Computed values

1. TaV4Sb4 (I4/m): r2SCAN shear modulus 46.9 GPa, Young modulus 109 GPa, Poisson's ratio ν 0.16, theoretical density 8.06 g/cc, bulk modulus (K) 53.7 GPa, Ranganathan–Ostoja-Starzewski anisotropy index 1.3
2. orthorhombic Pd2Ag3Au (Cmmm): r2SCAN shear modulus 37.4 GPa, Young modulus 103 GPa, Poisson's ratio ν 0.37, theoretical density 12.3 g/cc, bulk modulus (K) 135 GPa, Ranganathan–Ostoja-Starzewski anisotropy index 1.3
3. monoclinic Ba2Zn2AsPO (Cm): r2SCAN shear modulus 34.5 GPa, Young modulus 86.5 GPa, Poisson's ratio ν 0.25, theoretical density 5.65 g/cc, bulk modulus (K) 57.6 GPa, Ranganathan–Ostoja-Starzewski anisotropy index 0.44
4. monoclinic Na4Ga2S5 (P21/c): r2SCAN shear modulus 18.4 GPa, Young modulus 46.2 GPa, Poisson's ratio ν 0.26, theoretical density 2.69 g/cc, bulk modulus (K) 30.9 GPa, Ranganathan–Ostoja-Starzewski anisotropy index 0.15
5. orthorhombic Sc2GaB2 (Cmmm): r2SCAN shear modulus 112 GPa, Young modulus 260 GPa, Poisson's ratio ν 0.16, theoretical density 4.53 g/cc, bulk modulus (K) 125 GPa, Ranganathan–Ostoja-Starzewski anisotropy index 0.86
6. monoclinic CuWO3F2 (P21/m): r2SCAN shear modulus 47.0 GPa, Young modulus 119 GPa, Poisson's ratio ν 0.26, theoretical density 6.23 g/cc, bulk modulus (K) 73.9 GPa, Ranganathan–Ostoja-Starzewski anisotropy index 2.8
7. monoclinic La2AuSn2 (C2/m): r2SCAN shear modulus 35.9 GPa, Young modulus 91.6 GPa, Poisson's ratio ν 0.28, theoretical density 8.37 g/cc, bulk modulus (K) 68.4 GPa, Ranganathan–Ostoja-Starzewski anisotropy index 0.37
8. rhombohedral Fe3Co4 (R-3m): r2SCAN shear modulus 118 GPa, Young modulus 296 GPa, Poisson's ratio ν 0.25, theoretical density 8.44 g/cc, bulk modulus (K) 200 GPa, Ranganathan–Ostoja-Starzewski anisotropy index 0.51